{"formula": "Ge₇Si₅", "sg": "#8", "case": "-2.4% biaxial strain parallel to (001)", "xc": "PBEsol", "calculated minimum direct band gap [eV]": 0.402}
{"formula": "Bi₂InSbSe₆", "case": "2D slab", "xc": "HSE06@PBE", "calculated band gap Eg [eV]": 1.27}
{"formula": "Y₅Ga₂N₇", "sg": "#160", "case": "at the lattice parameters of In₅Ga₂N₇", "xc": "LDA", "remark": "doubtful", "orientationally averaged effective hole mass (harmonic average) [m₀]": 5.826}
{"formula": "Na2TaNbO6", "sg": "R-3", "xc": "r²SCAN", "remark": "doubtful: two programs disagree under PBEsol", "orientationally averaged effective hole mass (harmonic average) [m₀]": 3.571}
{"formula": "VSnS₄", "sg": "#156", "case": "+1% biaxial strain parallel to (0001)", "xc": "HSE06", "maximum local spin moment [μB]": 1.299}
{"formula": "CuSe", "case": "sheet", "xc": "PBEsol", "E_form [eV/atom]": -0.03}
{"formula": "rock-salt YN", "sg": "Fm-3m", "case": "-3% uniaxial strain along [110]", "xc": "MACE-MPA-0 (machine-learned potential)", "E(ε) − E(0) [meV atom⁻¹]": 12.98, "σ_uniaxial (tensile > 0) [GPa]": -9.521}
{"formula": "In₇GaTe₄Se₄", "sg": "#6", "case": "-2% [100] uniaxial strain", "xc": "rev-vdW-DF2", "E(ε) − E(0) [meV atom⁻¹]": 1.855, "σ_uniaxial (tensile > 0) [GPa]": -0.890}
{"formula": "Ba₂FeSnO₆", "sg": "#225", "xc": "PET-OMat-S (machine-learned potential)", "lowest optical-branch frequency at the BZ center (negative for an imaginary mode) [cm-1]": 116.2}
{"formula": "rock-salt HfC", "sg": "Fm-3m", "case": "-0.8% biaxial strain in the (001) plane", "xc": "PET-OMat-S (machine-learned potential)", "E(ε) − E(0) [meV atom⁻¹]": 2.792, "mean in-plane stress σ∥ (positive = tensile) [GPa]": -4.539}
{"formula": "Li₂Ga₂Se₃Te", "sg": "#156", "xc": "LDA", "remark": "doubtful: it includes the strain energy of another functional's geometry", "E_form [eV/atom]": -0.55}
{"formula": "ordered Mg₀.₇₅Cd₀.₂₅O", "sg": "#221", "case": "-0.5% biaxial strain parallel to (111)", "xc": "HSE06", "calculated minimum direct band gap [eV]": 4.534}